* amorphous multicomponent oxide with In, Ga and Zn cations in a mole ratio of 5:1:3, Zn atom (bonded to 3 O; to 4 O without the defect; 3.40 Å from the defect) at interstitial H (charge -1; as a hydroxyl; nearest metals In at 2.5 Å, In at 2.6 Å, In at 2.6 Å, In at 2.7 Å and Zn at 3.4 Å): LAK on r2SCAN geometries (remark: such values missed their lab check; a learned potential made the glass; it may ionize in a larger cell; metals trap two of the electrons, and in HSE06 such forms are almost never as stable as charge +1; includes a lasting rearrangement of the glass) quadrupole coupling C_Q of ⁶⁷Zn -15.7 MHz
* amorphous Ga-Zn-O with Ga:Zn = 1:1, Zn atom (bonded to 4 O at 1.92 to 2.46 Å), quenched sample no. 1, free of defects: HSE06 on r2SCAN geometries (remark: such values missed their lab check; a learned potential made the glass) quadrupole coupling C_Q of ⁶⁷Zn 36.2 MHz
* amorphous multicomponent oxide with In, Ga and Zn cations in a mole ratio of 1:1:2, Zn atom (bonded to 4 O at 1.91 to 2.09 Å), quenched sample no. 3, free of defects: r2SCAN with semicore states (remark: such values missed their lab check; a learned potential made the glass) quadrupole coupling C_Q of ⁶⁷Zn -23.1 MHz
* amorphous In-Zn-O with In:Zn = 1:1, Zn atom (bonded to 4 O; 2.49 Å from the defect) at interstitial H (charge -1; as a hydroxyl; nearest metals Zn at 2.4 Å, Zn at 2.5 Å, In at 2.5 Å, In at 2.6 Å and In at 2.7 Å): r2SCAN meta-GGA (remark: such values missed their lab check; a learned potential made the glass; it may ionize in a larger cell; metals trap two of the electrons, and in HSE06 such forms are almost never as stable as charge +1; includes a lasting rearrangement of the glass) quadrupole coupling C_Q of ⁶⁷Zn 51.0 MHz, field-gradient asymmetry η 0.28
* amorphous multicomponent oxide with In, Ga and Zn cations in a mole ratio of 1:1:4, Zn atom (bonded to 4 O; 3.91 Å from the defect) at an O vacancy holding one H (charge +1; as H on metal; the missing O was bonded to 4 Zn; nearest metals Zn at 1.9 Å, Zn at 2.1 Å, Zn at 2.4 Å, Zn at 2.8 Å and Zn at 2.9 Å): r2SCAN meta-GGA (remark: such values missed their lab check; a learned potential made the glass) quadrupole coupling C_Q of ⁶⁷Zn -13.0 MHz, field-gradient asymmetry η 0.86
* amorphous multicomponent oxide with In, Ga and Zn cations in a mole ratio of 3:1:1, Zn atom (bonded to 5 O; 3.69 Å from the defect) at an O vacancy (charge 0; the missing O was bonded to 2 In and 1 Zn; nearest metals In at 1.7 Å, Zn at 1.8 Å, In at 1.9 Å, In at 3.3 Å and Zn at 3.3 Å): r2SCAN meta-GGA (remark: such values missed their lab check; a learned potential made the glass; it may ionize in a larger cell; includes a lasting rearrangement of the glass) quadrupole coupling C_Q of ⁶⁷Zn 12.5 MHz, field-gradient asymmetry η 0.84
* amorphous multicomponent oxide with In, Ga and Zn cations in a mole ratio of 2:1:2, Zn atom (neighbours O at 2.02, 2.03 and 2.06 Å; H at 1.63 Å; nearest metal Zn at 2.97 Å; 1.63 Å from the defect) at interstitial H (charge -1; as H on metal; nearest metals Zn at 1.6 Å, Ga at 1.8 Å, In at 3.0 Å, Zn at 3.5 Å and In at 3.5 Å): r2SCAN meta-GGA (remark: such values missed their lab check; a learned potential made the glass; usually not the lowest form at this charge; includes a lasting rearrangement of the glass) quadrupole coupling C_Q of ⁶⁷Zn 14.8 MHz, field-gradient asymmetry η 0.60
* amorphous In-Zn-O with In:Zn = 1:3, Zn atom (bonded to 4 O; 3.38 Å from the defect) at an O vacancy (charge 0; the missing O was bonded to 2 In and 1 Zn; nearest metals Zn at 1.6 Å, In at 1.9 Å, In at 2.3 Å, Zn at 2.7 Å and Zn at 3.1 Å): r2SCAN meta-GGA (remark: such values missed their lab check; a learned potential made the glass; it may ionize in a larger cell) quadrupole coupling C_Q of ⁶⁷Zn 45.8 MHz, field-gradient asymmetry η 0.29
* amorphous multicomponent oxide with In, Ga and Zn cations in a mole ratio of 2:2:1, Zn atom (bonded to 4 O at 1.91 to 2.03 Å), quenched sample no. 4, free of defects: r2SCAN with semicore states (remark: such values missed their lab check; a learned potential made the glass) quadrupole coupling C_Q of ⁶⁷Zn -21.6 MHz
* amorphous multicomponent oxide with In, Ga and Zn cations in a mole ratio of 1:3:6, Zn atom (bonded to 4 O; 3.75 Å from the defect) at an O vacancy (charge +2; the missing O was bonded to 1 In, 2 Ga and 1 Zn; nearest metals Zn at 2.3 Å, In at 2.6 Å, Ga at 2.8 Å, Ga at 2.9 Å and Ga at 3.1 Å): LAK on r2SCAN geometries (remark: such values missed their lab check; a learned potential made the glass) quadrupole coupling C_Q of ⁶⁷Zn 43.1 MHz
* a-InGaZnO₄ model prepared by cooling at 3 K/ps, Zn atom (bonded to 5 O; 3.09 Å from the defect) at interstitial H (charge -1; as a hydroxyl; nearest metals Ga at 2.6 Å, Ga at 2.6 Å, Zn at 3.1 Å, Zn at 3.1 Å and Zn at 3.2 Å): HSE06 on r2SCAN geometries (remark: such values missed their lab check; a learned potential made the glass; metals trap two of the electrons, and in HSE06 such forms are almost never as stable as charge +1; includes a lasting rearrangement of the glass) quadrupole coupling C_Q of ⁶⁷Zn 28.5 MHz
* amorphous Ga-Zn-O with Ga:Zn = 1:2, Zn atom (bonded to 4 O; 2.45 Å from the defect) at an O vacancy holding one H (charge +1; as H on metal; the missing O was bonded to 2 Ga and 2 Zn; nearest metals Ga at 1.7 Å, Zn at 2.5 Å, Zn at 2.7 Å, Zn at 3.4 Å and Ga at 3.6 Å): r2SCAN meta-GGA (remark: such values missed their lab check; a learned potential made the glass; includes a lasting rearrangement of the glass) quadrupole coupling C_Q of ⁶⁷Zn 23.3 MHz, field-gradient asymmetry η 0.79
* amorphous multicomponent oxide with In, Ga and Zn cations in a mole ratio of 3:1:2, Zn atom (bonded to 4 O at 1.95 to 2.12 Å), quenched sample no. 3, free of defects: LAK on r2SCAN geometries (remark: such values missed their lab check; a learned potential made the glass) quadrupole coupling C_Q of ⁶⁷Zn 34.8 MHz
* amorphous In-Zn oxide (In:Zn = 1:2), Zn atom (bonded to 5 O and 1 H; to 5 O without the defect; 1.75 Å from the defect) at interstitial H (charge -1; as H on metal; nearest metals Zn at 1.7 Å, Zn at 1.7 Å, Zn at 1.8 Å, Zn at 2.8 Å and In at 3.2 Å): HSE06 on r2SCAN geometries (remark: such values missed their lab check; a learned potential made the glass; it may ionize in a larger cell; usually not the lowest form at this charge) quadrupole coupling C_Q of ⁶⁷Zn 19.3 MHz
* amorphous multicomponent oxide with In, Ga and Zn cations in a mole ratio of 1:3:2, Zn atom (bonded to 5 O and 1 H; to 5 O without the defect; 1.98 Å from the defect) at interstitial H (charge -1; as H on metal; nearest metals In at 1.8 Å, Zn at 2.0 Å, In at 2.8 Å, Ga at 2.9 Å and Zn at 3.2 Å): LAK on r2SCAN geometries (remark: such values missed their lab check; a learned potential made the glass; usually not the lowest form at this charge) quadrupole coupling C_Q of ⁶⁷Zn -15.3 MHz
* amorphous In-Zn-O with In:Zn = 2:1, Zn atom (bonded to 4 O at 1.88 to 2.02 Å), quenched sample no. 2, free of defects: r2SCAN meta-GGA (remark: such values missed their lab check; a learned potential made the glass) quadrupole coupling C_Q of ⁶⁷Zn 18.4 MHz, field-gradient asymmetry η 0.87